{"formula": "orthorhombic Ce₃Ni₄Si₄", "sg": "#71", "xc": "DFT (r2SCAN)", "computed band-gap energy [eV]": 0.0}
{"formula": "Zr2Pb", "sg": "I4/mmm", "xc": "DFT (r2SCAN)", "atomic volume [Å³ per atom]": 24}
{"formula": "Os(0001) surface under −1% strain at 25 °C and 10 Pa", "xc": "VASP (RPBE)", "energy change of the most favourable swap with the second atomic layer [eV]": 0.00, "activation barrier for the O + H reaction [eV]": 1.45, "activation barrier for OH + H [eV]": 0.93, "log10 of the cleaning time in s": 11.0}
{"formula": "hexagonal LaCuPb", "sg": "#186", "case": "(101̄2) surface", "xc": "PET-MAD, on structures that it relaxed and DFT didn't", "remark": "on the Cu side of (10−12), nearest to Cu", "dissociative adsorption barrier of gas-phase N₂ (MLIP, on MLIP-relaxed structures) [eV]": 0.13, "dissociation barrier of adsorbed N₂ (MLIP, on MLIP-relaxed structures) [eV]": 1.17, "energy of the N₂ dissociation transition state, optimised and evaluated with a machine-learned interatomic potential [eV]": 0.13, "machine-learned force field (MLFF) energy of side-by-side N₂ dissociation products at MLFF-optimized geometries [eV]": -0.99}